Simulation summary

[HISS] Pb3SnSeS3 [Cm]: ΔE_mix vs. C2/m Pb3SnS4 and C2/m Pb3SnSe4 = 3.875 meV per atom